DFT results

At the HSE06 on r2SCAN geometries level, an O atom (bonded to 2 In, 1 Ga and 1 Zn at 1.88 to 2.25 Å) in reduced-density amorphous InGaZnO$_{4}$ (ρ = 4.75 g cm⁻³) (non-defective cell, melt-quench realization 7) (remark: such values missed their lab check; a learned potential made the glass) shows a ¹⁷O QCC (C_Q) of -2.10 MHz.